Computed values

Task: estimate the r2SCAN shifted to the HSE06 gap result for HgZn2S3 (Fdd2).
Answer: calculated absorption onset relative to the band gap 0.03 eV, energy at which direct absorption first reaches 10 per micrometre 3.22 eV, α_direct at λ = 589 nm 0.00 per μm and theoretical maximum power conversion efficiency of a 0.5 μm thick solar cell from direct absorption 19.3 %